DFT results

We ran r2SCAN+U+rVV10 on RbVWBr<sub>6</sub> (space group P2<sub>1</sub>/m, #11) and found that its mass density is 4.71 g cm⁻³ and its signed distance to the hull of all other phases (positive above) is 21 meV/atom. When NaCuCl2 (space group I-42d) is calculated with PBE, the computed minimum vertical gap between the valence and conduction bands is 1.40 eV. When cesium oxide (Cs<sub>2</sub>O) (space group Pnnm, #58) is calculated with PBE, the mass density is 4.33 g cm⁻³, the signed distance to the hull of all other phases (positive above) is 66 meV/atom and the cohesive energy per atom is 2.43 eV atom⁻¹. When Cs2O (R-3m) is measured, the density is 4.65 g/cm³ and the cohesive energy is 2.58 eV per atom (heats of formation). When BaMgSiS4 (space group P-42m) is calculated with r2SCAN+rVV10, the net magnetic moment μ is 0.00 Bohr magnetons per atom. We ran diffusion Monte Carlo on cohesion (with LDA's fixed nodes) on Li<sub>6</sub>SiS<sub>4</sub>I<sub>2</sub> (space group P1, #1) and found that its E<sub>coh</sub> (DMC) is 3.60 eV atom⁻¹. When RhTe<sub>4</sub> (space group Ccce, #68) is calculated with r2SCAN+rVV10, the average volume per atom is 27.0 A^3/atom. When Al<sub>3</sub>RhO<sub>6</sub> (space group R3, #146) is calculated with PBEsol, the direction-averaged CLTE (PBEsol, full QHA, T = 300 K) is 5.7 ppm/°C and the proportion of the expansion from γ > 0 modes offset by γ < 0 modes at 300 K in PBEsol is 0.0 %. We ran HSE06 on KB<sub>2</sub>PO<sub>6</sub> (space group Cc, #9) and found that its computed energy band gap is 8.03 eV. When Cs<sub>3</sub>FeCl<sub>5</sub> (space group P2<sub>1</sub>/m, #11) is calculated with r2SCAN+U+rVV10, the net magnetic moment μ is 0.00 Bohr magnetons per atom. We ran r2SCAN on MoNiSi (space group Pnma) and found that its average volume per atom is 12.6 A^3/atom. When MoHg<sub>2</sub>P<sub>2</sub>S<sub>2</sub> (space group P3m1, #156) is calculated with HSE06, the computed energy band gap is 0.00 eV. We ran r2SCAN on KBaW<sub>2</sub>O<sub>6</sub> (space group P4/mmm, #123) (remark: the magnetic order is undecided) and found that its maximum local moment m<sub>max</sub> is 0.17 μ_B, its saturation magnetization is 0.00 T, its absolute value of the spin polarization at E<sub>F</sub> is 0.0 % and its E(lowest non-FM order) − E(FM) is -3 meV per magnetic atom. We ran r2SCAN+rVV10 on LiFeCl3 (space group Fddd) and found that its maximum local moment m<sub>max</sub> is 3.54 μ_B, its saturation magnetization is 0.00 T and its E(lowest non-FM order) − E(FM) is -134 meV per magnetic atom. When TaMoN<sub>2</sub> (space group P6<sub>3</sub>/mmc, #194) is calculated with PBE, the heat of formation is -0.74 eV atom⁻¹. We ran r2SCAN+U on vanadium oxydibromide (VOBr<sub>2</sub>) (space group Imm2, #44) (remark: the magnetic order is undecided) and found that its maximum local moment m<sub>max</sub> is 0.76 μ_B, its saturation magnetization is 0.13 T and its E(lowest non-FM order) − E(FM) is 0.0 meV per magnetic atom. We ran r2SCAN+U on NiCO3 (space group P6322) and found that its computed energy band gap is 3.09 eV. We ran a learned potential, which relaxed it where DFT didn't on KLa<sub>2</sub>V<sub>3</sub>O<sub>9</sub> (space group P-3m1, #164) and found that its average atomic volume at the MLIP-relaxed geometry is 11.34 A^3/atom, its formation energy E<sub>f</sub> from a purely MLIP-based relaxation is -3.010 eV atom⁻¹ and its distance to the convex hull for the structure optimised solely with a machine-learnt potential is 20 meV/atom. When ThNH (space group Pnma, #62) is calculated with r2SCANh, the average volume per atom is 14.3 A^3/atom. We ran r2SCAN+U on FeSbO4 (space group P21212) and found that its heat of formation is -1.69 eV atom⁻¹. We ran r2SCAN+U on Mn4FeCr3F20 (space group P-1) and found that its computed energy band gap is 1.76 eV. We ran r2SCAN+rVV10 on Ag2ReI6 (space group P-62m) and found that its net magnetic moment μ is 0.00 Bohr magnetons per atom. We ran r2SCAN on SrCr<sub>2</sub>As<sub>2</sub> (space group I4/mmm, #139) and found that its mass density is 5.43 g cm⁻³, its signed distance to the hull of all other phases (positive above) is -26 meV/atom, its cohesive energy per atom is 3.61 eV atom⁻¹ and its DOS at the Fermi level is 0.51 per eV per atom. When MgAl2H8 (space group P-3m1) is calculated with HSE06, the computed minimum vertical gap between the valence and conduction bands is 6.11 eV. We ran r2SCAN+rVV10 on MoOBr4 (space group I4) and found that its mass density is 4.62 g cm⁻³, its signed distance to the hull of all other phases (positive above) is -19 meV/atom and its cohesive energy per atom is 3.38 eV atom⁻¹. When W<sub>9</sub>In (space group P4/mmm, #123) is calculated with r2SCAN, the mass density is 17.93 g cm⁻³, the signed distance to the hull of all other phases (positive above) is 173 meV/atom, the cohesive energy per atom is 7.24 eV atom⁻¹ and the DOS at the Fermi level is 0.43 per eV per atom. When Li<sub>7</sub>Cr<sub>3</sub>O<sub>10</sub> (space group Fddd, #70) is calculated with r2SCAN, the heat of formation is -2.20 eV atom⁻¹. When PmCo<sub>5</sub> (space group P6/mmm, #191) is calculated with r2SCAN, the heat of formation is -0.03 eV atom⁻¹. When PbFeO(BO<sub>3</sub>) (space group Pnma, #62) is calculated with HSE06, the computed energy band gap is 3.58 eV. We ran HSE06 on BaSnH<sub>3</sub> (space group C2/m, #12) and found that its average volume per atom is 19.7 A^3/atom. When HgC<sub>2</sub>H<sub>6</sub> (space group Pnnm, #58) is calculated with r2SCAN+D3, the average volume per atom is 10.7 A^3/atom. We ran r2SCAN on KCr5Se8 (space group P2/m) and found that its mass density is 4.87 g cm⁻³, its signed distance to the hull of all other phases (positive above) is 22 meV/atom and its cohesive energy per atom is 3.68 eV atom⁻¹. When CsCuBrCl<sub>2</sub> (space group I4/mcm, #140) is calculated with r2SCAN+rVV10, the average volume per atom is 27.0 A^3/atom.